Computed values

| Crystal | System | Method | Remark | Result |
|---|---|---|---|---|
| CH2C(C)CH2 on Ru(0001) | - | rev-vdW-DF2 | this method missed its lab check | formation energy ΔE_f with respect to gaseous CH4 and H2 3.20 eV |
| atomic H adsorbed on Ir(111) precovered with 15.5 Zn per nm² | 1.03 nm² cell | rev-vdW-DF2 | this method missed its lab check on clean surfaces | energy of formation from H2(g) 0.41 eV; weakening of adsorption relative to the clean surface (positive if weaker) 0.91 eV |
| interstitial H atom close to the interface of HfO2/SiO2 with Si0.75Ge0.25(001) pseudomorphically strained to Si | 1.6 Å into the amorphous SiO2 from interface 1, the upper (001) face of Si0.75Ge0.25 against SiO2, bonded to 1 O at charge +1, bonded to 1 Si at charge -1 | hybrid DFT (HSE06) | one site in one model; one charge is only metastable; a lower state of another sort isn't counted; its depth differs with its charge; this method missed its lab check | thermodynamic charge-state transition energy (+1/0) from the valence band top of Si0.75Ge0.25 1.20 eV; trap depth below the Si0.75Ge0.25 conduction band edge, +1/0 transition -0.29 eV; (+1/0) charge transition level above the VBM of amorphous SiO2 5.31 eV; trap level (+1/0) below E_C of a-SiO2 2.17 eV; (+1/0) charge transition level above the VBM of amorphous HfO2 4.66 eV; trap level (+1/0) below E_C of a-HfO2 0.90 eV |
| OH-covered Cu2O(100) (5.6 bridging OH per nm²), a model for native Cu oxide | tricarbonyl(cycloheptatriene)molybdenum adsorbed, 1.43 nm² supercell, gas pressure 10 Pa | transition-state theory on rev-vdW-DF2//r2SCAN+rVV10 | not checked against measurements | log10 θ_eq of the intact molecule at 250 °C, neglecting reactions -7.5 |
| B-Ta2O5 | interstitial Pd atom | r2SCAN with HSE06 band edges | a lower state may be missing | no-phonon line energy for electron trapping by the defect in charge state +3 2.60 eV; reorganization energy for electron capture by the q = +3 defect 1.11 eV; mean phonon energy ħω for electron capture at q = +3 67 meV; lower bound to the Huang-Rhys S factor for electron capture at a centre in charge state +3 16.6; classical barrier for electron capture by multiphonon emission at a center of charge +3 0.50 eV; free-to-bound emission linewidth at 300 K (electron capture in charge state +3) 0.69 eV |
| Al(N(CH3)2)3* + TaCl5* → Al(N(CH3)2)3Cl* + TaCl4* on the Al-terminated Al3Ta(110) surface | - | rev-vdW-DF2 | - | Ta-Cl separation at the saddle point for the dissociating bond 3.08 angstrom; d(Al–Cl) at the transition state for the incipient bond 2.70 angstrom; rigid-slab imaginary frequency at the first-order saddle point, given as a positive number 126 cm^-1; q_ads(TS), net Bader charge -2.49 e; ZPE correction to E_a,fwd 0.01 eV |
| a-InGaZnO4 (low density, 4.75 g/cc) | O atom (bonded to 2 Ga and 1 Zn; to 1 In, 2 Ga and 1 Zn without the defect; 2.33 Å from the defect) at interstitial H (charge -1; as a hydroxyl; nearest metals Zn at 2.6 Å, Zn at 2.6 Å, In at 2.7 Å, Ga at 2.8 Å and Ga at 3.1 Å) | DFT (r2SCAN) | not checked against measurements; a learned potential made the glass; metals trap two of the electrons, and in HSE06 such forms are almost never as stable as charge +1; without the cell's charged background, about 0.2 eV higher per unit of positive charge; with the core hole its sign may differ | initial-state oxygen 1s core-electron binding energy minus its mean value in the film without defects -0.46 eV; initial-state O 1s core-level shift (CLS) from the same atom's binding energy in the pristine structure -1.11 eV |
| amorphous In-Ga-Zn-O (In:Ga:Zn = 1:3:6) | O atom (bonded to 1 In and 2 Ga; 2.81 Å from the defect) at interstitial H (charge -1; as a hydroxyl; nearest metals Zn at 2.4 Å, Zn at 2.4 Å, Zn at 2.6 Å, Ga at 2.7 Å and Ga at 2.8 Å) | DFT (r2SCAN) | such values missed their lab check; a learned potential made the glass; metals trap two of the electrons, and in HSE06 such forms are almost never as stable as charge +1; includes a lasting rearrangement of the glass | ¹⁷O quadrupolar coupling constant C_Q 5.52 MHz; quadrupolar asymmetry parameter η_Q 0.29 |
| amorphous oxide of In and Zn in the atomic ratio 1:5 | O atom (bonded to 2 In and 2 Zn at 1.92 to 2.20 Å), defect-free, melt-quenched sample 1 | LAK on r2SCAN geometries | such values missed their lab check; a learned potential made the glass | ¹⁷O quadrupolar coupling constant C_Q -2.73 MHz |
| gaseous NiCpF⁻ | doublet, anion of: (cyclopentadienyl)fluoronickel | ωB97X-D3(BJ) | - | zero-point vibrational energy 2.274 eV |
| Ge(100)-(2×1), with one H on each dimer atom | etch step (*Ge)2(*GeH)GeH + HF(g) + H2O(g) → (*Ge)2GeHF + *GeH2 + H2O(g) (HF breaking the Ge-Ge dimer bond, with H2O as the proton's relay), 1.28 nm² cell | r2SCAN+rVV10 | its k-points omit Γ, so the gap may be too wide | E_HOMO − E_vac of the slab before reaction -4.92 eV; slab conduction band minimum (CBM) including surface states, relative to vacuum, before reaction -3.54 eV; highest occupied orbital energy ε_HOMO of the slab relative to E_vac (post-step, any volatile product removed) -5.16 eV |
| P21/c HfO2 with 50% of the cations replaced by Zr | σ = 0, single SQS configuration, Hf16Zr16O64 | DFT (r2SCAN) | - | mean static dielectric constant at fixed strain 18.8; smallest eigenvalue of the static ε_r tensor at zero strain change 15.5; middle principal static relative permittivity at fixed strain 19.6; highest principal static relative permittivity at constant strain 21.4 |